HSE06 hybrid DFT predicts that Ti2Ta5Nb (space group I4/mmm) (remark: without LO-TO splitting) has a highest zone-center phonon frequency of 227 cm-1. DFT (PBEsol) gives Al3InAs3P (space group Pm, no. 6) (remark: without LO-TO splitting) a highest zone-center phonon frequency of 402 cm-1. PET-MAD-S 1.6 (machine-learned potential) gives HgSn3SeTe3 (space group Amm2, no. 38) (remark: without LO-TO splitting) a highest zone-center phonon frequency of 148 cm-1. SevenNet-l3i5 (machine-learned potential) predicts that SnSr2O3F2 (space group P4/nmm, no. 129) (remark: without LO-TO splitting) has a highest zone-center phonon frequency of 653 cm-1. DFT (PBEsol) predicts that Zn2AlNO2 (space group Cmc21) (remark: without LO-TO splitting) has a highest zone-center phonon frequency of 763 cm-1. GFN1-xTB (tight binding) gives AuNb7 (space group P4/mmm, no. 123) (at 8 GPa) (remark: without LO-TO splitting) a highest zone-center phonon frequency of 248 cm-1. HSE06 hybrid DFT gives ZnTa (space group P4/mmm, no. 123) (remark: without LO-TO splitting) a highest zone-center phonon frequency of 230 cm-1. HSE06 hybrid DFT predicts that In3AgLa2 (space group P3m1, no. 156) (at 3 GPa) (remark: without LO-TO splitting) has a highest zone-center phonon frequency of 168 cm-1. HSE06 hybrid DFT predicts that Y2LuN3 (space group Imm2, no. 44) (remark: without LO-TO splitting) has a highest zone-center phonon frequency of 560 cm-1. HSE06 hybrid DFT gives AlScYZn (space group F-43m, no. 216) (remark: without LO-TO splitting) a highest zone-center phonon frequency of 266 cm-1. r2SCAN meta-GGA gives CsGaSe2 (space group C2/c) (remark: without LO-TO splitting) a highest zone-center phonon frequency of 288 cm-1. MACE-MPA-0+D3(BJ) (machine-learned potential) gives La2Sr2O2S3 (space group C2/m, no. 12) (remark: without LO-TO splitting) a highest zone-center phonon frequency of 524 cm-1.